{"formula": "NbMoAlC", "sg": "P63mc", "case": "Cr_Mo, 1 out of 8", "xc": "r2SCAN meta-GGA", "ΔE_sub [eV]": 0.5}
{"formula": "orthorhombic CaGe2O5", "case": "Au_Ca, 1 out of 4", "xc": "HSE06 hybrid DFT", "ΔE_sub [eV]": 9.1}